Computed values

| crystal | symmetry | case | theory | remark | result |
|---|---|---|---|---|---|
| clean In0.5Ga0.5As(110) surface | - | Mo atom (bonded to 2 O and 2 Cl, and to As of the surface) of intact adsorbed MoO2Cl2, θ = 0.69 nm⁻² | HSE06 ΔSCF on r²SCAN+rVV10 geometries | its lab check passed, but had no case like this; the alloy is an ordered stand-in; its calibration, in a metal, may not carry over; less sure, as electrons probably drifted into a level that the hole pulls down; functionals disagree widely; less sure for a transition metal in a compound | core-level Mo 3d5/2 binding energy (from the vacuum level of the adsorbate-free surface, calibrated to one measured line) 236.62 eV |
| diamond (C) | - | Ru_C, charge +1, spin 1/2, about D2d symmetry, nucleus: Ru with 12 C at 1.82 to 2.58 Å, part of the defect and with the most spin | PBEsol on HSE06 geometries | not checked against measurements; another electronic state than HSE06's; not a gapped ground state in this method | quadrupole coupling eQVzz/h of ¹⁰¹Ru 77.4 MHz |
| Ni(acac)2 adsorbed on Al/Ni-terminated NiAl(110) precovered with 3.0 C2H5 per nm² | - | 1.64 nm² cell, acac: acetylacetonate | optB88-vdW//rev-vdW-DF2 | the same calculation in rev-vdW-DF2 missed its lab check on clean surfaces | adsorption energy (negative if bound) -2.34 eV; change in adsorption energy from the clean surface (positive if weaker) -0.31 eV |
| gas-phase ligand exchange MoO2(acac)2 + Al(CH3)3 → MoO2(acac)(CH3) + Al(acac)(CH3)2 | - | acac: acetylacetonate | transition-state theory with Eckart tunneling on ωB97M-V//ωB97X-D3(BJ) | not checked against measurements; overstated, as the saddle lies below the reactants | log10 of the reaction probability per collision (100 °C, high-pressure limit) -5.2; log10 of the reaction probability per collision (200 °C, high-pressure limit) -5.6; log10 of the reaction probability per collision (300 °C, high-pressure limit) -5.7; log10 of the reaction probability per collision (400 °C, high-pressure limit) -5.8 |
| quartz (SiO2) | P3221, trigonal | F_i, spin state with total moment 0 μB for defect charge +1 and 1 μB for defect charge 0, metastable form of the defect at charge +1 | HISS | the same atoms are lower as another defect; from an extrapolated curve; such values missed their lab check | relaxation energy (charge +1, from the geometry of charge 0) 4.22 eV |
| isolated W adatom on Cu(100) with 25% Al in the top layer | - | - | transition-state theory on PBEsol with r²SCAN+rVV10's prefactor | not checked against measurements; the adatom is metastable, as it's lower once it enters or rearranges the surface; functionals disagree on its spin; the added element's arrangement is assumed | rate per path of hopping in the easiest direction (250 °C) 1000 s⁻¹ |
| rutile SnO2 | P42/mnm | erbium atom occupying a tin lattice site, net charge -1 e | PBEsol (partly with r²SCAN force constants) + T-matrix | not checked against measurements; the defect's scattering is probably a little low; a charged defect's resonance can depend on the cell's size | lowest resonant phonon-scattering frequency (sharp or broad, from the scattering phase shifts) 1.9 THz |
| HfO2/SiO2 on Si(001) | - | Si atom (bonded to 4 Si at 2.36 to 2.39 Å; 5.6 Å from the defect's centre; 1.8 Å into the Si from the Si/SiO2 interface at the channel's upper face) at interstitial H (charge -1; 1.4 Å into the amorphous SiO2 from the Si/SiO2 interface at the channel's upper face) in a stack | HSE | one small model of the interface | intrinsic-atomic-orbital (IAO) charge of Si (ground state) -0.18 e |